Computed values

1. reaction Cu(P(CH3)3)(Cp)* → Cu(P(CH3)3)* + (Cp)* on Cu(111): RPBE//rev-vdW-DF2 (remark: this method puts whole depositions too far uphill) reaction energy for separately adsorbed reactants and products -0.36 eV